r²SCAN gives BePbSn$_2$Te$_4$ (space group P2/m) a mean distance from the Be site to its 6 nearest neighbours of 2.907 Å.